Relaxed structures from a DFT study of the ligand transfer F* + AlF(CH3)2 → CH3* + AlF2(CH3), which hands CH3 to a top Li atom (originally bonded to 5 F) on LiF(100)

They can include metastable forms and reference structures, such as a clean host or a free molecule. Learned potentials proposed many of the starting structures, and made any amorphous part.

A slab (AlC2F76H6Li75), relaxed in r2SCAN+rVV10 with the first 60 atoms held:
160
Lattice="11.5842 0 0 -5.4514 10.2214 0 0 0 25" pbc="T T F"
F 0 0 6
F 2.726 0.682 6.001
F 5.452 1.363 6.001
F 8.177 2.044 6.001
F -0.681 2.726 6
F 2.045 3.407 6.001
F 4.77 4.088 6
F 7.496 4.77 6
F -1.363 5.451 6
F 1.363 6.133 6.001
F 4.089 6.814 6
F 6.814 7.496 6
F -2.044 8.177 6
F 0.682 8.859 6
F 3.407 9.54 6
Li 7.155 0.34 6.057
Li 9.881 1.022 6.057
Li 1.022 1.703 6.057
Li 3.748 2.385 6.057
Li 6.473 3.066 6.057
Li 9.199 3.748 6.058
Li 0.341 4.429 6.057
Li 3.066 5.111 6.057
Li 5.792 5.792 6.057
Li -3.066 6.473 6.057
Li -0.341 7.155 6.058
Li 2.385 7.836 6.057
Li 5.111 8.518 6.057
Li -3.748 9.199 6.057
Li -1.022 9.881 6.058
Li 0 0 7.998
F 7.155 0.341 8.009
Li 2.725 0.681 7.998
F 9.881 1.022 8.008
Li 5.451 1.363 7.999
F 1.023 1.704 8.008
Li 8.177 2.044 7.998
F 3.748 2.385 8.009
Li -0.682 2.725 7.998
F 6.474 3.067 8.008
Li 2.044 3.407 7.998
F 9.2 3.748 8.008
Li 4.77 4.088 7.998
F 0.341 4.429 8.008
Li 7.495 4.77 7.998
F 3.067 5.111 8.009
Li -1.363 5.451 7.998
F 5.793 5.792 8.008
Li 1.363 6.133 7.998
F -3.066 6.474 8.008
Li 4.088 6.814 7.998
F -0.34 7.155 8.008
Li 6.814 7.495 7.998
F 2.385 7.837 8.009
Li -2.045 8.177 7.998
F 5.111 8.518 8.008
Li 0.681 8.858 7.998
F -3.747 9.199 8.008
Li 3.407 9.54 7.998
F -1.022 9.881 8.008
F 0 -0.001 9.99
Li 7.157 0.342 9.998
F 2.727 0.681 9.989
Li 9.877 1.022 9.998
F 5.455 1.368 9.996
Li 1.025 1.702 9.993
F 8.176 2.053 10
Li 3.749 2.387 9.998
F -0.685 2.729 9.996
Li 6.468 3.057 9.998
F 2.046 3.408 9.991
Li 9.205 3.741 9.992
F 4.778 4.091 10
Li 0.344 4.43 9.994
F 7.495 4.769 9.988
Li 3.069 5.107 9.998
F -1.369 5.449 9.997
Li 5.784 5.794 9.991
F 1.363 6.132 9.99
Li -3.064 6.479 9.988
F 4.094 6.812 9.996
Li -0.338 7.155 9.993
F 6.815 7.489 9.996
Li 2.383 7.838 9.993
F -2.049 8.17 9.992
Li 5.111 8.521 9.994
F 0.681 8.859 9.988
Li -3.75 9.201 9.993
F 3.407 9.541 9.991
Li -1.021 9.882 9.993
Li 7.485 4.754 11.899
Li -0.001 0.002 11.986
F 7.155 0.341 11.976
Li 2.729 0.683 11.989
F 9.884 1.027 11.972
Li 5.451 1.362 11.994
F 1.025 1.702 11.969
Li 8.163 2.053 12.02
F 3.748 2.385 11.977
Li -0.672 2.72 11.984
F 6.486 3.086 12.017
Li 2.05 3.407 11.988
F 9.179 3.767 12.012
Li 4.785 4.081 12.021
F 0.341 4.427 11.974
F 3.068 5.115 11.973
Li -1.357 5.45 11.993
F 5.82 5.783 12.014
Li 1.365 6.132 11.986
F -3.08 6.45 12.001
Li 4.08 6.819 11.986
F -0.344 7.155 11.97
Li 6.811 7.499 11.995
F 2.382 7.838 11.969
Li -2.038 8.188 11.977
F 5.109 8.517 11.973
Li 0.682 8.862 11.987
F -3.746 9.196 11.971
Li 3.404 9.545 11.988
F -1.027 9.871 11.962
Li 7.159 0.322 13.947
Li 9.878 1.011 13.934
F 5.415 1.3 13.947
Li 1.026 1.702 13.932
Li 3.731 2.381 13.948
Li 0.361 4.434 13.939
Li 3.059 5.103 13.934
Li -3.008 6.57 13.925
Li -0.317 7.155 13.928
Li 2.382 7.839 13.932
Li 5.106 8.538 13.938
Li -3.758 9.22 13.928
Li -1.027 9.872 13.932
F 11.58 0 13.978
F 2.711 0.679 13.977
F 8.199 2.049 13.968
F -0.655 2.718 13.976
F 2.046 3.408 13.98
Li 9.309 3.698 13.969
F 4.763 4.11 13.966
F -1.358 5.462 13.962
Li 5.698 5.865 13.978
F 1.365 6.129 13.978
F 4.069 6.835 13.975
F 6.822 7.505 13.96
F -2.036 8.19 13.981
F 0.687 8.843 13.977
F 3.407 9.542 13.979
Li 6.365 2.884 14.147
F 7.543 4.842 14.377
F 6.491 3.115 16.03
Al 7.37 4.569 16.179
H 9.718 3.45 16.341
H 5.287 6.14 16.303
H -1.753 5.163 16.73
H 6.748 7.027 16.724
C 9.193 4.28 16.83
C 6.257 6.053 16.807
H 9.176 4.027 17.895
H 6.02 5.913 17.867

A slab (AlC2F76H6Li75), relaxed in r2SCAN+rVV10 with the first 60 atoms held:
160
Lattice="11.5842 0 0 -5.4514 10.2214 0 0 0 25" pbc="T T F"
F 0 0 6
F 2.726 0.682 6.001
F 5.452 1.363 6.001
F 8.177 2.044 6.001
F -0.681 2.726 6
F 2.045 3.407 6.001
F 4.77 4.088 6
F 7.496 4.77 6
F -1.363 5.451 6
F 1.363 6.133 6.001
F 4.089 6.814 6
F 6.814 7.496 6
F -2.044 8.177 6
F 0.682 8.859 6
F 3.407 9.54 6
Li 7.155 0.34 6.057
Li 9.881 1.022 6.057
Li 1.022 1.703 6.057
Li 3.748 2.385 6.057
Li 6.473 3.066 6.057
Li 9.199 3.748 6.058
Li 0.341 4.429 6.057
Li 3.066 5.111 6.057
Li 5.792 5.792 6.057
Li -3.066 6.473 6.057
Li -0.341 7.155 6.058
Li 2.385 7.836 6.057
Li 5.111 8.518 6.057
Li -3.748 9.199 6.057
Li -1.022 9.881 6.058
Li 0 0 7.998
F 7.155 0.341 8.009
Li 2.725 0.681 7.998
F 9.881 1.022 8.008
Li 5.451 1.363 7.999
F 1.023 1.704 8.008
Li 8.177 2.044 7.998
F 3.748 2.385 8.009
Li -0.682 2.725 7.998
F 6.474 3.067 8.008
Li 2.044 3.407 7.998
F 9.2 3.748 8.008
Li 4.77 4.088 7.998
F 0.341 4.429 8.008
Li 7.495 4.77 7.998
F 3.067 5.111 8.009
Li -1.363 5.451 7.998
F 5.793 5.792 8.008
Li 1.363 6.133 7.998
F -3.066 6.474 8.008
Li 4.088 6.814 7.998
F -0.34 7.155 8.008
Li 6.814 7.495 7.998
F 2.385 7.837 8.009
Li -2.045 8.177 7.998
F 5.111 8.518 8.008
Li 0.681 8.858 7.998
F -3.747 9.199 8.008
Li 3.407 9.54 7.998
F -1.022 9.881 8.008
Li 7.158 0.343 9.998
F 2.729 0.679 9.988
Li 9.879 1.023 9.998
F 5.455 1.369 9.996
Li 1.023 1.703 9.993
F 8.176 2.053 10.001
Li 3.746 2.385 9.993
F -0.685 2.728 9.997
Li 6.472 3.059 9.992
F 2.046 3.408 9.99
Li 9.209 3.742 9.997
F 4.777 4.09 9.996
Li 0.339 4.431 9.998
F 7.497 4.769 9.988
Li 3.064 5.109 9.993
F -1.371 5.449 10
Li 5.787 5.795 9.99
F 1.361 6.133 9.991
Li -3.06 6.478 9.992
F 4.093 6.812 9.994
Li -0.341 7.151 9.998
F 6.817 7.488 9.996
Li 2.381 7.839 9.992
F -2.048 8.171 9.996
Li 5.111 8.52 9.994
F 0.679 8.859 9.99
Li -3.749 9.2 9.995
F 3.407 9.54 9.99
Li -1.021 9.88 9.992
F 6.133 10.219 9.99
Li 7.513 4.76 11.901
Li 0.001 0.002 11.986
F 7.151 0.342 11.973
Li 2.728 0.681 11.985
F 9.882 1.019 11.976
Li 5.448 1.356 11.985
F 1.034 1.696 11.962
Li 8.186 2.058 12.019
F 3.752 2.385 11.973
Li -0.679 2.724 11.993
F 6.484 3.094 12.013
Li 2.042 3.405 11.987
F 9.18 3.759 12.019
Li 4.767 4.086 11.993
F 0.343 4.43 11.976
F 3.069 5.117 11.97
Li -1.372 5.437 12.022
F 5.815 5.779 12
Li 1.356 6.132 11.987
F -3.085 6.452 12.013
Li 4.074 6.823 11.977
F -0.344 7.158 11.975
Li 6.816 7.498 11.995
F 2.381 7.838 11.972
Li -2.04 8.182 11.985
F 5.108 8.512 11.972
Li 0.68 8.86 11.987
F -3.745 9.194 11.973
Li 3.405 9.545 11.986
F -1.023 9.88 11.969
Li 7.163 0.326 13.933
Li 9.885 1.006 13.947
Li 1.034 1.697 13.929
Li 3.728 2.385 13.94
F -0.619 2.687 13.948
Li 0.355 4.433 13.948
Li 3.05 5.105 13.927
Li 5.695 5.849 13.923
Li -0.323 7.157 13.933
Li 2.38 7.84 13.932
Li 5.11 8.533 13.928
Li -3.757 9.217 13.934
Li -1.025 9.883 13.935
F 2.72 0.684 13.978
F 5.431 1.344 13.975
F 8.157 2.034 13.967
Li 6.402 2.971 13.974
F 2.055 3.412 13.977
F 4.764 4.099 13.961
F -1.364 5.474 13.969
F 1.366 6.133 13.98
Li -3.016 6.58 13.982
F 4.073 6.823 13.982
F 6.806 7.493 13.963
F -2.036 8.204 13.978
F 0.685 8.857 13.981
F 3.409 9.537 13.98
F 6.134 10.208 13.977
Li 9.38 3.636 14.148
F 7.423 4.811 14.368
F 9.146 3.771 16.028
Al 7.687 4.644 16.173
H 6.141 2.547 16.313
H -2.87 7.051 16.273
H 5.227 4.004 16.684
C 6.205 3.527 16.799
C 7.97 6.468 16.828
H 7.053 7.064 16.858
H 6.325 3.314 17.866
H -3.238 6.425 17.855

A slab (CF74H3Li75), relaxed in r2SCAN+rVV10 with the first 60 atoms held:
153
Lattice="11.5842 0 0 -5.4514 10.2214 0 0 0 25" pbc="T T F"
F 0 0 6
F 2.726 0.682 6.001
F 5.452 1.363 6.001
F 8.177 2.044 6.001
F -0.681 2.726 6
F 2.045 3.407 6.001
F 4.77 4.088 6
F 7.496 4.77 6
F -1.363 5.451 6
F 1.363 6.133 6.001
F 4.089 6.814 6
F 6.814 7.496 6
F -2.044 8.177 6
F 0.682 8.859 6
F 3.407 9.54 6
Li 7.155 0.34 6.057
Li 9.881 1.022 6.057
Li 1.022 1.703 6.057
Li 3.748 2.385 6.057
Li 6.473 3.066 6.057
Li 9.199 3.748 6.058
Li 0.341 4.429 6.057
Li 3.066 5.111 6.057
Li 5.792 5.792 6.057
Li -3.066 6.473 6.057
Li -0.341 7.155 6.058
Li 2.385 7.836 6.057
Li 5.111 8.518 6.057
Li -3.748 9.199 6.057
Li -1.022 9.881 6.058
Li 0 0 7.998
F 7.155 0.341 8.009
Li 2.725 0.681 7.998
F 9.881 1.022 8.008
Li 5.451 1.363 7.999
F 1.023 1.704 8.008
Li 8.177 2.044 7.998
F 3.748 2.385 8.009
Li -0.682 2.725 7.998
F 6.474 3.067 8.008
Li 2.044 3.407 7.998
F 9.2 3.748 8.008
Li 4.77 4.088 7.998
F 0.341 4.429 8.008
Li 7.495 4.77 7.998
F 3.067 5.111 8.009
Li -1.363 5.451 7.998
F 5.793 5.792 8.008
Li 1.363 6.133 7.998
F -3.066 6.474 8.008
Li 4.088 6.814 7.998
F -0.34 7.155 8.008
Li 6.814 7.495 7.998
F 2.385 7.837 8.009
Li -2.045 8.177 7.998
F 5.111 8.518 8.008
Li 0.681 8.858 7.998
F -3.747 9.199 8.008
Li 3.407 9.54 7.998
F -1.022 9.881 8.008
Li 7.155 0.34 9.995
F 2.729 0.686 9.997
Li 9.881 1.023 9.993
F 5.45 1.369 9.999
Li 1.021 1.704 9.994
F 8.171 2.047 9.997
Li 3.744 2.379 9.992
F -0.681 2.724 9.991
Li 6.479 3.063 9.993
F 2.051 3.408 9.998
Li 9.199 3.749 9.995
F 4.771 4.089 9.988
Li 0.34 4.427 9.994
F 7.49 4.768 9.999
Li 3.061 5.114 9.992
F -1.363 5.452 9.991
Li 5.796 5.798 9.993
F 1.368 6.13 9.996
Li -3.066 6.473 9.996
F 4.091 6.808 9.998
Li -0.34 7.156 9.992
F 6.812 7.49 9.999
Li 2.387 7.837 9.995
F -2.045 8.178 9.991
Li 5.111 8.518 9.995
F 0.682 8.859 9.99
Li -3.747 9.199 9.996
F 3.408 9.539 9.991
Li -1.021 9.88 9.995
F -5.449 10.22 9.99
Li 4.769 4.089 11.91
Li 0.001 0 11.989
F 7.159 0.342 11.97
Li 2.725 0.679 11.994
F 9.88 1.022 11.974
Li 5.452 1.361 12.005
F 1.023 1.699 11.972
Li 8.174 2.044 11.995
F 3.761 2.407 12.007
Li -0.681 2.723 11.988
F 6.448 3.081 12.012
Li 2.042 3.405 12.002
F 9.201 3.743 11.969
F 0.342 4.431 11.97
Li 7.498 4.77 12.006
F 3.089 5.096 12.005
Li -1.361 5.452 11.986
F 5.778 5.769 12.01
Li 1.363 6.131 11.991
F -3.066 6.477 11.972
Li 4.09 6.817 12.003
F -0.34 7.154 11.973
Li 6.815 7.494 11.996
F 2.384 7.836 11.971
Li -2.044 8.178 11.988
F 5.117 8.519 11.973
Li 0.682 8.856 11.987
F -3.747 9.198 11.978
Li 3.409 9.542 11.983
F -1.025 9.879 11.973
Li 7.156 0.33 13.926
Li 9.877 1.024 13.93
Li 1.009 1.703 13.93
Li 9.21 3.751 13.926
Li 0.337 4.425 13.928
Li -3.05 6.472 13.928
Li -0.336 7.154 13.928
Li 2.39 7.842 13.928
Li 5.106 8.532 13.928
Li -3.746 9.198 13.935
Li -1.014 9.872 13.929
F 11.582 0.002 13.986
F 2.723 0.672 13.99
F 5.465 1.327 13.963
F 8.18 2.042 13.992
Li 3.713 2.354 13.973
F -0.691 2.723 13.981
Li 6.506 3.039 13.99
F 2.008 3.394 13.963
F 7.537 4.779 13.96
Li 3.028 5.125 13.968
F -1.35 5.452 13.981
Li 5.807 5.838 13.985
F 1.362 6.134 13.986
F 4.088 6.85 13.963
F 6.821 7.501 13.994
F -2.039 8.174 13.984
F 0.686 8.849 13.98
F 3.406 9.549 13.982
C 4.739 4.088 15.116
H 4.594 3.123 15.633
H 5.7 4.409 15.563
H 4.032 4.734 15.666
